Calculated properties

revTPSS gives SnSc2Se2Te2 [C2] (C2 order) (remark: doubtful: it includes the strain energy of another functional's geometry) a ΔHf of -1.1 eV atom⁻¹.